DFT results

- trigonal LiNbO3, substitutional Zn impurity at the Li site: DD-RSH-CAM (remark: this method missed its lab check) transition level above valence band (+1/0) 5.27 eV, transition level below conduction band (+1/0) 1.02 eV
- beta-Ga2O3, substitutional Mo impurity at the Ga site, 4i site, CN = 4 (O), mean d = 1.85 Å: HSE06 (remark: less sure for a partly filled d or f shell; the host's gap may be too narrow) transition level above valence band (+3/+2) 1.70 eV, transition level below conduction band (+3/+2) 2.53 eV, transition level above valence band (+2/+1) 2.68 eV, transition level below conduction band (+2/+1) 1.55 eV
- Pb2ZrTiO6 (R3m, #160), substitutional Mo impurity at the Pb site, lattice site of multiplicity 3 and Wyckoff letter a, bonded to 9 O, bond lengths averaging 2.77 Å: DD-RSH-CAM (remark: a lower state may be missing; less sure for a partly filled d or f shell; the carriers may be the host's own; a charge may not be stable) transition level above valence band (-1/-4) 3.69 eV, transition level below conduction band (-1/-4) 0.70 eV
- beta-Si3N4, substitutional Sb impurity at the N site, nitrogen site having 3 silicon neighbours, mean distance 1.74 Å, excess of spin-up over spin-down worth 0 μB at charge +2 and 1 μB at charge +1, charge +2 relaxed to a metastable form: r2SCAN (remark: it has rearranged away from the named sites; one charge is never the lowest (negative U); this method missed its lab check) transition level above valence band (+2/+1) 1.33 eV, transition level below conduction band (+2/+1) 3.65 eV